r²SCAN gives the Be7Co4V3Si(210) surface in Fm-3m, cubic a surface energy σ of 2.83 J m-2.

GGA-PBEsol gives the zinc metagermanate(100) surface in C2/m, monoclinic a surface energy σ of 0.16 J m-2.

r²SCAN gives the (102) surface of HfGe7O16 in P2 a surface energy σ of 1.04 J m-2.

r²SCAN predicts that the (0001) surface of InMo3O6 in P6322 has a surface energy σ of 0.10 J m-2.

r²SCAN gives the WTa35N18(001) surface in Cm, monoclinic a surface energy σ of 2.97 J m-2.

r2SCAN+rVV10 gives the Ba3Ge2Se2(102) surface in Amm2, orthorhombic a surface energy σ of 0.43 J m-2.

r²SCAN predicts that the AgTa5(110) surface in Cmmm, orthorhombic has a surface energy σ of 2.31 J m-2.

r²SCAN predicts that the Re2MgN4(221) surface in Pbcn, orthorhombic has a surface energy σ of 2.33 J m-2.

r²SCAN gives the PdNiW(001) surface in Pmmn, orthorhombic (NSP calculation) a surface energy σ of 2.17 J m-2.

r²SCAN predicts that the Cu9Mg10Si2(001) surface in Fmm2, orthorhombic has a surface energy σ of 0.77 J m-2.

r²SCAN gives the (103) surface of CaB2C2 in I4/mcm a surface energy σ of 1.50 J m-2.

r2SCAN+rVV10 predicts that the (010) surface of La3NTe3 in Pnma has a surface energy σ of 0.52 J m-2.

r²SCAN predicts that the Al3CuPN5(10-2) surface in P21, monoclinic has a surface energy σ of 1.91 J m-2.

r2SCAN+rVV10 predicts that the Ir2Os4La3(10-10) surface in P-3m1, trigonal has a surface energy σ of 1.97 J m-2.

r²SCAN predicts that the (112) surface of ZrTaRu2SbTe in P-4m2 has a surface energy σ of 1.69 J m-2.

r2SCAN+rVV10 gives the Hg2Au(11-20) surface in P63/mmc, hexagonal (remark: perhaps lowered by a distortion) a surface energy σ of 0.44 J m-2.

r²SCAN predicts that the Cd2S2O4(102) surface in I-42d, tetragonal has a surface energy σ of 0.37 J m-2.

r2SCAN+rVV10 predicts that the (1-30) surface of LiZn3InS5 in P1 has a surface energy σ of 0.73 J m-2.

r²SCAN gives the NbZnLaSrO6(112) surface in P21, monoclinic a surface energy σ of 1.15 J m-2.

r²SCAN predicts that the VZr2LaO8(001) surface in I-42m, tetragonal has a surface energy σ of 0.73 J m-2.

r²SCAN gives the UNa8O6(10-17) surface in R-3, rhombohedral a surface energy σ of 0.30 J m-2.

r²SCAN predicts that the La3Si6N11(111) surface in P4bm, tetragonal has a surface energy σ of 1.74 J m-2.

r²SCAN predicts that the Gd8K8O13N3H3(11-20) surface in R-3m, rhombohedral has a surface energy σ of 0.88 J m-2.

r2SCAN+rVV10 gives the KC4(010) surface in Pmma, orthorhombic (same facet, different termination) a surface energy σ of 0.43 J m-2.